r2SCAN+rVV10 run on hexagonal BN (remark: doubtful) finished: lattice thermal conductivity κ_L along c at room temperature = 7.624 W/m-K; vs experimental value: thermal conductivity = 3 W/(m K) (hexagonal, along c, approximate value)
HSE run on rhombohedral VGaF6 (R-3), +0.75% biaxial strain in the (0001) plane finished: volume per atom = 13.0 Å³/atom
r²SCAN run on triclinic Mg2V2O7 (P-1), -3% biaxial strain in the (010) plane, other dimensions held (remark: without LO-TO splitting) finished: maximum zone-center phonon frequency (no LO-TO splitting) = 1052 cm⁻¹
r2SCAN+D3(BJ) run on trigonal TiSn3SSe7 (P3m1) finished: volume per atom = 24.8 Å³/atom
GGA-PBEsol run on orthorhombic Co4HfTaSi4 (Cmmm) finished: mean density of states in a window of roughly ±0.2 eV centred on E_F = 0.461 states/eV per atom, isotropic shear modulus μ (Hill approximation) = 117.6 GPa, VRH-averaged elastic modulus E = 299.2 GPa, isotropic Poisson ratio (VRH) = 0.272, longitudinal acoustic velocity (polycrystalline average) = 6.367 km s⁻¹, S-wave velocity of the polycrystalline material = 3.561 km s⁻¹
MACE-MPA-0 (machine-learned potential) run on monoclinic ordered Pd5Zn0.5Hg0.5 (C2/m) finished: bulk modulus = 143 GPa
r²SCAN run on Sr2PdH4 (I4/mmm), on the lattice of Ba2PdH4 finished: mean NN distance = 2.158 Å, avg. NN distance at the Sr site (8 neighbors) = 2.736 Å
r²SCAN run on tetragonal Sc3S4 (I4/mmm), +0.8% biaxial strain in the (100) plane finished: electrical resistivity at 300 K = 28.1 μΩ-cm
PET-OMAD-S (machine-learned potential) run on tetragonal LaRhGe3 (I4mm) finished: volume per atom = 19.3 Å³/atom
MACE-MPA-0 (machine-learned potential) run on orthorhombic Co2Al2GaSi (Imma) (remark: without LO-TO splitting) finished: maximum zone-center phonon frequency (no LO-TO splitting) = 375 cm⁻¹
N12 run on NdTeSe2O (P4/nmm) finished: ΔE_f = -1.41 eV atom⁻¹
vdW-DF3-opt1 run on rhombohedral ordered In0.6Al0.4As (R3m), +4.5% uniaxial strain along [0001], other dimensions held finished: energy difference ΔE with respect to the unstrained lattice = 17.56 meV atom⁻¹, applied uniaxial stress (σ > 0 for tension) = 4.685 GPa
GGA-PBEsol run on tetragonal Mn4Fe2AlPb (I4/mmm) (remark: doubtful) finished: mean density of states in a window of roughly ±0.4 eV centred on E_F = 0.968 states/eV per atom
GGA-PBEsol run on orthorhombic Cd2SnO4, +0.75% uniaxial strain along [001] (remark: without LO-TO splitting) finished: maximum zone-center phonon frequency (no LO-TO splitting) = 585 cm⁻¹
r2SCAN+rVV10 run on CaMnRhAs2 (F222) finished: volume per atom = 17.2 Å³/atom
LDA run on orthorhombic RbO (Immm) finished: hole eff. mass (directional harmonic avg.) = 2.091 m_e
PET-OMAD-S (machine-learned potential) run on rhombohedral In4Ga3P2As5 (R3m) finished: ΔE_f = -0.21 eV atom⁻¹
rev-vdW-DF2 run on rhombohedral MoSeTe (R3m) finished: cell parameter a = 3.425 Å, lattice parameter c = 20.25 Å, density ρ = 7.324 g cm⁻³, mean NN distance = 2.607 Å, shortest center-to-vertex distance in the Mo coordination polyhedron = 2.548 Å, distance from Mo to its farthest first-shell neighbor = 2.725 Å
GGA-PBEsol run on AlBNP (Pmc21) finished: volume per atom = 11.5 Å³/atom
GGA-PBEsol run on orthorhombic ordered AlAs0.75Sb0.25 (Amm2) (remark: doubtful) finished: orientationally averaged electronic relative permittivity ε_r,∞ = 10.32, Tr(κ_L)/3 at room temperature = 36.51 W/m-K, average κ_L at room temperature (isotopically pure) = 36.89 W/m-K, isotropically averaged refractive index n(λ → ∞) = 3.213
r2SCAN+rVV10 run on tetragonal Rh2CoAl3 (P4/mmm) finished: magnetic moment = 0.08 Bohr magnetons per atom
DD-RSH-CAM run on CdCN2 (C2/m) finished: theoretical band gap E_g = 4.45 eV
LDA run on cubic Pt3Rh (Pm-3m) (remark: without LO-TO splitting) finished: maximum zone-center phonon frequency (no LO-TO splitting) = 218 cm⁻¹
HSE06+D3(BJ) run on rhombohedral La3N2 (R-3m) finished: theoretical band gap E_g = 0.00 eV